Simulation summary

MoSe2 (C2/m, monoclinic) | r²SCAN+rVV10 | D_calc: 6.66 g/cm3 | decomposition energy ΔEd (compound minus competing phases): 113 meV/atom | atomization energy per atom: 4.44 eV per atom | density of states at the Fermi energy: 0.13 per eV per atom [lab value: MoSe2 (2H, P63/mmc): density = 6.9 g/cm³; MoSe2 (P63/mmc): cohesive energy = 4.55 eV per atom (heats of formation)]